{"compound": "SbVSe4", "space_group": "P-6m2, hexagonal", "system": "+0.5% [11-20] uniaxial strain", "method": "PBE+D3(BJ)", "magnetic moment per atom [μB/atom]": 0.15}
{"compound": "Fe3Mn", "space_group": "P4/mmm, tetragonal", "method": "PBEsol", "magnetic moment per atom [μB/atom]": 1.80}
{"compound": "Fe9Pt2Co", "space_group": "P4/mmm, tetragonal", "method": "PBE", "magnetic moment per atom [μB/atom]": 2.25}
{"compound": "CoFe", "space_group": "R-3m, rhombohedral", "method": "r²SCAN", "magnetic moment per atom [μB/atom]": 2.20, "expt.": "CoFe (ordered CsCl type, Pm-3m): saturation moment per atom 2.5 μB (298 K, atomically ordered, approximate value)"}
{"compound": "FePt2Pd", "space_group": "Pmmm, orthorhombic", "method": "PBE", "magnetic moment per atom [μB/atom]": 0.95}
{"compound": "CoPd", "space_group": "P-6m2", "method": "PBEsol", "magnetic moment per atom [μB/atom]": 1.08, "expt.": "CoPd (phase not stated): saturation moment per atom 1.16 μB"}
{"compound": "GdCoPd12", "space_group": "Fm-3c, cubic", "method": "PBE+U", "magnetic moment per atom [μB/atom]": 0.17}
{"compound": "Ni2TiO4", "space_group": "Fd-3m, cubic", "system": "pressurized to 10 GPa", "method": "PBEsol", "magnetic moment per atom [μB/atom]": 0.57}